Calculated properties

1. hexagonal AlTlO2 (P63/mmc): DFT-r2SCAN formation energy from the elements -2.15 eV atom⁻¹
2. tetragonal VMoSi (P4/nmm): OFR2 formation energy from the elements -0.38 eV atom⁻¹
3. rhombohedral ordered Sn0.25Ge0.75S0.5Se0.5 (R3m), (0001) biaxial strain, ε = -1%: DFT-PBEsol lattice constant a 3.865 Å, c 39.89 Å, mass density 5.393 g/cm^3, average nearest-neighbor distance 2.648 Å, smallest first-neighbour distance of selenium 2.653 Å, maximum first-shell Se–neighbour separation r_max 2.922 Å
4. tetragonal Mo7V (P4/mmm): DFT-PBEsol lowest q = 0 optical phonon frequency ν_opt (minus sign if imaginary) 153.3 cm^-1, phonon-limited basal-plane resistivity at 300 K 5.991 uOhm cm, phonon-limited electrical resistivity ρc at 300 K 6.526 uOhm cm, electron-phonon coupling strength λ 0.330, average distance an electron travels between collisions at 300 K 13.04 nm
5. KGaSe2 (I4/mcm): DFT-PBEsol elastic modulus C13 9.12 GPa, elastic modulus C33 86.52 GPa, elastic modulus C44 13.14 GPa, ν_VRH 0.242, longitudinal sound speed in the polycrystalline material 3.295 km s⁻¹, polycrystalline shear wave velocity 1.922 km s⁻¹
6. 10H-silicon carbide (P3m1), under uniaxial strain of +1% in the [0001] direction, other dimensions fixed: DFT-PBEsol strain energy per atom 1.733 meV atom⁻¹, stress along the uniaxial loading direction (positive for tension) 5.333 GPa
7. tetragonal InB3P2Sb2 (P-4m2): DFT-HSE06 calculated bandgap energy 0.53 eV
8. monoclinic InK2TlCl4 (P2/m): DFT-HSE06 calculated smallest direct gap 4.023 eV